Calculated properties

formula	space group	case	theory	remark	result
exchange reaction Zn(CH3)2(g) + SiH2Cl2(g) → Zn(CH3)Cl(g) + SiH2ClCH3(g)	-	-	transition-state theory with Eckart tunneling on PBE0-D3(BJ)//ωB97X-D3(BJ)	not checked against measurements	log10 of the bimolecular rate constant in cm³/(molecule·s) at 100 °C (high-pressure limit) -27.1; log10 of the bimolecular rate constant in cm³/(molecule·s) at 200 °C (high-pressure limit) -24.4; log10 of the bimolecular rate constant in cm³/(molecule·s) at 300 °C (high-pressure limit) -22.6; log10 of the bimolecular rate constant in cm³/(molecule·s) at 400 °C (high-pressure limit) -21.3
amorphous In-Ga-Zn-O (In:Ga:Zn = 5:1:6)	-	O atom (of those within 4 Å) whose 1s level changes most at an O vacancy (charge 0)	r²SCAN	such values missed their lab check; a learned potential made the glass; some sites may ionize in a larger cell; some sites include a lasting rearrangement of the glass	unsigned ¹⁷O QCC (C_Q), avg. of 15 sites 3.01 MHz; ¹⁷O C_Q magnitude (min of 15 sites) 1.00 MHz; unsigned ¹⁷O QCC (C_Q), max. over 15 sites 5.57 MHz; standard deviation (1σ) of the magnitude of the ¹⁷O quadrupolar coupling constant C_Q over 15 sites 1.28 MHz
silanol-terminated SiO2(101) in the α-cristobalite structure, αOH = 4.9 OH/nm² (single silanols only)	-	reaction O-Hf(NEt2)3* + NH3 → O-Hf(NH2)(NEt2)2* + HNEt2 (co-reactant's ligand exchange; following O-H* + Hf(NEt2)4 → O-Hf(NEt2)3* + HNEt2; the grafted Hf is bonded to one O and one OH of the surface), 1.63 nm² surface cell	r2SCAN+rVV10	this method missed its lab check on barriers; a higher saddle may lie on the way; a lower path may exist	activation barrier from the adsorbed state 1.15 eV; ΔE‡ measured from the infinitely separated reactants 0.42 eV; reverse barrier from the adsorbed products 0.54 eV
gas-phase dissociative electron attachment e⁻ + NHtBu → tBu + NH⁻	-	parent molecule: tert-butylaminyl radical	PBE0-D3(BJ)//ωB97X-D3(BJ)	not checked against measurements	thermochemical threshold at 0 K 2.97 eV
wurtzite Al0.75Sc0.25N with Be on 18.8% of the cation sites and compensating vacancies on 6.25% of the N sites	-	stress-free, one quasi-random Al27Sc12Be9N45 cell, uniform polarization reversal through the layered hexagonal structure	GGA-PBEsol	not checked against measurements	barrier height for polarization switching 62.1 meV per formula unit; energy difference between the reversed and initial states at fixed dopant positions 7.1 meV per formula unit; Psp (half the switching charge along c) 88.6 μC cm⁻²
EtSH adsorbed on chlorinated monoclinic HfO2(-111), with 2.3 terminal Cl and 6.9 bridging Cl per nm²	-	adsorbed as the whole molecule, 0.76 per square nanometre	r2SCAN+rVV10	-	surface distortion energy 0.02 eV; deformation energy of the adsorbate 0.02 eV; interaction term of the adsorption energy, with adsorbate and surface in their deformed geometries -0.46 eV; nonlocal dispersion contribution to the adsorption energy -0.26 eV
amorphous InGaZnO4 cooled from the melt at 3 K/ps	-	H atom (neighbours In at 1.78 Å (which has 5 O), In at 2.03 Å (4 O); nearest O at 2.54 and 2.55 Å) at an O vacancy holding one H (charge -1; as H on metal; the missing O was bonded to 2 In and 1 Zn; nearest metals Zn at 1.4 Å, Ga at 1.5 Å, In at 2.4 Å, Zn at 2.9 Å and Zn at 3.5 Å)	HSE06 on r2SCAN geometries	such values missed their lab check, which had only other elements; a learned potential made the glass; metals trap two of the electrons, and in HSE06 such forms are almost never as stable as charge +1	C_Q (e²qQ/h) of ²H 0.053 MHz; quadrupole asymmetry parameter η 0.48
clean Ru(0001) surface	-	reaction Ta(NMe2)5 → C10H29N5Ta* + H* (by C-H scission; Ta(NMe2)5 = pentakis(dimethylamido)tantalum) at a full inhibitor layer of bis(dimethylamino)dimethylsilane (bound by SiMe2(NMe2)2 → SiC6H17N2* + ½ H2; 1.9 per nm²), less one molecule per cell,, lateral cell area 1.57 nm², under 10 Pa of gas	transition-state theory on rev-vdW-DF2//r2SCAN+rVV10	not checked against measurements; assumes that the H is carried off; with estimated vibrations	base-10 logarithm of the per-site net rate in s⁻¹ at 150 °C, assuming no competing reactions 1.6; base-10 logarithm of the per-site net rate in s⁻¹ at 250 °C, assuming no competing reactions 0.1; base-10 logarithm of the per-site net rate in s⁻¹ at 350 °C, assuming no competing reactions -0.9
aqueous cleavage of the Si-O bond of Si(CH(CH3)2)(OH)2-OSiH3 (a cluster model of a low-k film or a silane's monolayer) by water (helped by H3PO4)	-	3 added explicit waters, c(etchant) = 1 mol/L, along the associative path	r2SCAN-D4/SMD//B3LYP-D4	this method missed its lab check; in ωB97M-V/SMD it lies below a neighboring minimum, so is no barrier from that side	ΔG(separated reactants → TS2) for Si–O bond cleavage with transfer of hydrogen at 25 °C 81.8 kJ/mol
amorphous In-Ga-Zn-O (In:Ga:Zn = 3:1:1)	-	Ga atom (bonded to 4 O; 3.08 Å from the defect) at interstitial H (charge +1; as a hydroxyl; nearest metals In at 2.4 Å, In at 2.5 Å, In at 2.6 Å, Ga at 3.1 Å and In at 3.1 Å)	r²SCAN	such values missed their lab check; a learned potential made the glass	⁷¹Ga quadrupole coupling constant (C_Q) -18.6 MHz; quadrupole asymmetry parameter η 0.36
magnesium oxide (MgO)	Fm-3m	nearest-neighbor F_{O}–V_{Mg} pair, charge -1, atom: O with 5 Mg at 1.98 to 2.05 Å, 2.2 Å from the defect	r2SCAN ΔSCF	such values missed their lab check	O 1s core-level shift (CLS) referenced to the ideal bulk crystal -1.16 eV; initial-state contribution to the O 1s core-level shift relative to the perfect crystal -1.24 eV; final-state relaxation contribution to the O 1s BE shift from the perfect-lattice value 0.08 eV
amorphous Ga2O3	-	Ga atom (with a share of the trapped electrons; neighbours O at 1.92, 1.95 and 1.97 Å; nearest metal Ga at 2.36 Å; 2.71 Å from the defect) at an O vacancy holding one H (charge -1; as H on metal; the missing O was bonded to 3 Ga; nearest metals Ga at 1.7 Å, Ga at 1.9 Å, Ga at 2.2 Å, Ga at 2.7 Å and Ga at 3.2 Å)	r²SCAN	a learned potential made the glass; metals trap two of the electrons, and in HSE06 such forms are almost never as stable as charge +1	change in s-orbital occupation in the atomic sphere relative to the same atom in the defect-free structure 0.16
SiCl2SiCl3* → SiCl3* + SiCl2* on the Si-terminated (10-11) surface of hexagonal MoSi2	-	-	optB88-vdW//rev-vdW-DF2	the same calculation in rev-vdW-DF2 missed its lab check	ETS − EIS, with the adsorbed reactant as initial state 0.37 eV
amorphous In-Ga-Zn oxide (In:Ga:Zn = 5:1:3)	-	O atom (bonded to 3 In and 1 Zn at 2.02 to 2.40 Å), defect-free, quenched sample 1	LAK on r2SCAN geometries	such values missed their lab check; a learned potential made the glass	NQCC C_Q for ¹⁷O 3.09 MHz
Ge	Fd-3m	Ti_Ge at the (111) CTB, defect charge 0, its bulk site taken as zero	PBEsol on rescaled r2SCAN geometries (VASP)	not checked against measurements	site energy ΔE in a hexagonal (ABA) stacking environment, 1.2 Å from the central plane of the planar defect -0.131 eV; E_site at d = 2.1 Å from the fault center (cubic layer) -0.067 eV
otherwise uncovered (001) face of silicon in its 2×1 reconstruction	-	band of the bend of SiH bonded to Ge and two Si (mixed with the motion of the slab's own bonds; the lower in wavenumber of 2 such; one mode per cell) at the reacting site after the step SiH2* → SiH* + H* (bridging neighbouring atoms of two dimers in one row (Si and Ge)), cell area 2.4 nm²	rev-vdW-DF2	the product may have lower forms	harmonic vibrational frequency 449 cm⁻¹
β-Si3N4(0001) with 6.0 NH2 and 6.0 NH per nm²	-	band of the free N-H stretch of hydrogen-bonded NH2 bonded to Hf and Si (one mode per cell) at the reacting site after the step N-H* + Hf(OMe)4 → N-Hf(OMe)3* + MeOH, 1.5 nm² cell	r2SCAN+rVV10	not checked against measurements; the product may have lower forms	per-cell infrared absorption intensity for light polarized normal to the surface 0.1 km/mol
a-InGaZnO (In:Ga:Zn = 4:1:1) with one O atom replaced by F	-	O site originally coordinated by Ga (1.82 Å) and two In (2.11 and 2.17 Å)	HSE	a learned potential made the glass; not checked against measurements; one site in one model	(1+/1−) defect level below the bottom of the conduction band -1.50 eV
Ti at the Σ11 (113)[1-10] symmetric tilt grain boundary of fcc Cu	-	areal solute density 1/0.85 nm⁻²	r²SCAN	this method missed its lab check	energy change on moving the solute from a substitutional site in bulk Cu to the most stable segregation site -0.17 eV
the gas-phase reaction LaCp3(NH2Me) → LaCp3 + MeNH2	-	-	PBE0-D3(BJ)	-	length of the La-N bond to the dissociating ligand before dissociation 2.696 angstrom; cumulative Wiberg-Mayer bond order of the leaving ligand to the remaining fragment 0.34; relaxed force constant of the bond that breaks 56 N/m; total Bader charge of the departing ligand in the reactant complex 0.05 e; electronic dissociation energy to frozen fragments 94 kJ/mol
wurtzite AlN with In on 8.33% of the cation sites	-	stress-free, one quasi-random Al44In4N48 cell	HSE	-	longitudinal wave velocity along the c axis at constant electric displacement 10.29 km/s
Mo(110) (bare) versus β-phase Si3N4(0001) terminated by OH at 6.0 per nm² and NH at 6.0 per nm²	-	initial uptake of MoO2Cl2 after the inhibitor (dimethylamino)trimethylsilane (100 Pa; a full layer wherever it stays), at 10 Pa precursor	transition-state theory on rev-vdW-DF2//r2SCAN+rVV10 (no better than guessing on published processes)	this method missed its lab check on sticking probabilities; first steps on ideal surfaces, not a film's selectivity; the slab has a lower form; this approach missed its lab check on selectivity; uptake on Mo(110) may be too high; uptake on hydroxylated Si3N4 is rough	base-10 logarithm of the Mo(110)-to-hydroxylated-Si3N4 uptake rate ratio at 250 °C 14.3; base-10 logarithm of the Mo(110)-to-hydroxylated-Si3N4 uptake rate ratio at 400 °C 12.0; base-10 logarithm of the Mo(110)-to-hydroxylated-Si3N4 uptake rate ratio at 550 °C 10.5
clean W(110) surface	-	one impact of a neutral 5 eV Cl atom, incident perpendicular to a 0 K slab, targeted 0.1 Å from the uppermost W atom, undeflected path passing 0.10 Å from a top W atom and 1.48 Å from one 2.1 Å below the top	r2SCAN molecular dynamics	not checked against measurements; one trajectory, not a mean	number of slab bonds that remain broken 0.00
NbAl3 intermetallic	I4/mmm	(100) surface plane, axes: 3.8 × 3.8 × 8.6 Å	optB88-vdW//rev-vdW-DF2	not checked against measurements	γ_surf 2.03 J/m^2
vacuum-separated Hf0.5Zr0.5O2 (100) slab containing 6 cation planes and constructed from the nonpolar orthorhombic structure (space group Pbcn)	-	indexed with a = 4.9 Å, b = 5.7 Å, c = 5.2 Å, alternating Hf/Zr layers, coverage of 1 H2O per 30 Å² surface cell on each side	PBEsol on r2SCAN+rVV10 geometries	not checked against measurements	energy with respect to the bulk monoclinic (P21/c) phase and isolated H2O at 0 K 408.8 meV per cation; parent-crystal ΔE vs. bulk monoclinic (P21/c) 146.2 meV per cation
fluorinated α-Al2O3(0001), with 15.3 bridging F per nm²	-	band of the Al-F stretch of F bonded to two Al (mixed with the skeletal bend at Al bonded to three F and three O; motion of the slab's own bonds; 20 modes per cell), cell area 1.4 nm²	GGA-PBEsol	such values missed their lab check in r2SCAN+rVV10	intensity-weighted average harmonic wavenumber 636 cm⁻¹
thermal ALD recipe for CoAl on CoAl(110) (Al/Co termination, pulse 1: CpCo(CO)2, pulse 2: Al(CH3)3, pulse 3: H2)	-	doses: 10 Pa for 2 s then 100 Pa for 10 s then 100 Pa for 10 s, with 5 s purges	a mean-field microkinetic model on optB88-vdW//rev-vdW-DF2 (worse than guessing on published processes)	this model missed its lab check; the model has no sink for the precursor's carbon, so any that stays limits growth; self-limited growth, off the film's composition, with solid C favoured; the cycles swing, perhaps falsely, and their mean is taken	net growth per cycle (GPC) of Al at 400 °C 2.8 atoms/nm²; net growth per cycle (GPC) of Co at 400 °C 0.95 atoms/nm²
beryllium-doped HfO2 in the polar Pca2_1 phase, Be on 3.12% of cation sites with compensating V_O on 1.56% of O sites	-	(111)-oriented film, ε = 0% (biaxial), one Hf31BeO63 special quasirandom structure, monodomain, x1 along the long cell axis, x3 along P referenced to fluorite	DFT-LDA	not checked against measurements	piezoelectric tensor element e33 -1.80 C/m2; piezoelectric tensor element e31 -1.23 C/m2; piezoelectric tensor element e32 -1.45 C/m2; piezoelectric tensor element e15 -0.09 C/m2; piezoelectric tensor element e24 0.64 C/m2
aqueous conversion of [Mn(OH)3(H2O)]⁻ (distorted tetrahedral, sextet) to [Mn(OH)3]⁻ (trigonal planar, sextet)	-	any H2O consumed or released counted as liquid water	ωB97M-V/SMD//B3LYP-D4 with no outer waters	not checked against measurements	ΔG° at 25 °C 13.3 kJ/mol
Nb5GaSn2 intermetallic	I4/mcm	at the r2SCAN equilibrium geometry	LAK + Boltzmann transport with a constant mean free path	the same calculation in r2SCAN missed its lab check	Hall carrier concentration nH at 295 K (from the magnitude of the mean RH) 5.87 ×10²² cm⁻³; Hall mobility at 295 K normalized to a 1 nm mean free path 0.483 cm²/Vs
one extra H2O molecule (intact or dissociated into two OH groups) in amorphous In-Ga-Zn-O (In:Ga:Zn = 1:4:1)	-	at a site beside a void where it rests at charge 0 as two hydroxyls, with O bonded to Ga at 1.97 Å, In at 2.19 Å, and O bonded to Ga at 1.97 Å, Ga at 2.04 Å, Zn at 2.44 Å	HSE06 (relaxed in HSE06)	a learned potential made the glass; not checked against measurements, and a related check on crystals missed; one site in one model; includes a lasting rearrangement of the glass	E(2 OH) − E(intact molecule) -0.24 eV
tetragonal (P42/nmc) Hf0.75Zr0.25O2 with Ba on 3.12% of the cation sites and compensating vacancies on 1.56% of the O sites	-	stress-free, one quasi-random Hf23Zr8BaO63 cell	r2SCAN+rVV10	the tetragonal cell is distorted, and is tetragonal only on average	average Bader charge of Ba 1.54 e; average Bader charge of Hf 2.73 e; average Bader charge of Zr 2.70 e; average Bader charge of O -1.36 e